DFT results

rev-vdW-DF2 gives 6-layer WS2 stacked AbA BcB CaC BcB CaC AbA from bottom to top (sites lettered from the bottom, anions in capitals) (remark: not checked against measurements) a site-averaged electrostatic potential difference φ_2 − φ_1 (layers indexed bottom to top) of -52.3 mV, a site-averaged electrostatic potential difference φ_3 − φ_2 (layers indexed bottom to top) of -60.1 mV, a site-averaged electrostatic potential difference φ_4 − φ_3 (layers indexed bottom to top) of 59.9 mV, a site-averaged electrostatic potential difference φ_5 − φ_4 (layers indexed bottom to top) of -60.8 mV and a site-averaged electrostatic potential difference φ_6 − φ_5 (layers indexed bottom to top) of -68.8 mV. optB86b-vdW predicts that 4L GaSe (AbbA BccB CaaC BccB stacking) (sites lettered from the bottom, anions in capitals) (remark: not checked against measurements) has a site-averaged electrostatic potential difference φ_2 − φ_1 (layers indexed bottom to top) of -12.8 mV, a site-averaged electrostatic potential difference φ_3 − φ_2 (layers indexed bottom to top) of -24.4 mV and a site-averaged electrostatic potential difference φ_4 − φ_3 (layers indexed bottom to top) of 13.7 mV.